{"formula": "Li2PdBr6", "sg": "P-31m", "case": "sheet, 1 layer", "xc": "rVV10", "ionization energy [eV]": 7.14}
{"formula": "SnGeSeTe", "sg": "R3m", "case": "(11-20)-oriented surface, 6.3 Å slab", "xc": "HSE06@PBE", "ionization energy [eV]": 5.00}